Calculated properties

Calculations on AgCuSe2 (#14) with TASK yield an electronic DOS in a window of about ±0.2 eV centered on the Fermi energy of 0.334 states/eV per atom.
With r2SCAN+D3(BJ), we obtain for C2As2O6S2 (#15) (at 6 GPa) (remark: without LO-TO splitting) a highest phonon wavenumber at q = 0 (without LO–TO splitting) of 1615 1/cm.
Calculations on magnesium diarsenate (#2) with r2SCAN meta-GGA yield a median energy of optical transitions of 11.05 eV.
With MACE-MPA-0 (machine-learned potential), we obtain for Ti5Al11 (#99) (+2.4% uniaxial strain along [110]) a strain energy Es of 5.549 meV atom⁻¹ and a uniaxial tensile stress (negative in compression) of 4.535 GPa.
Calculations on lead zirconate titanate 50/50 (#123) with rSCAN yield an atomic volume of 13.2 Å³/atom.
With MACE-MPA-0 (machine-learned potential), we obtain for Gd3InO (#221) a formation enthalpy of -1.48 eV atom⁻¹.
Calculations on C4H12Br2CuN20 (#104) (on the lattice of C4H12Cl2CuN20) with rVV10 yield a total magnetic moment per atom of 0.03 μB/atom.
With HSE06 hybrid DFT, we obtain for HfCo5 (F-43m) a calculated band-gap energy of 0.00 eV.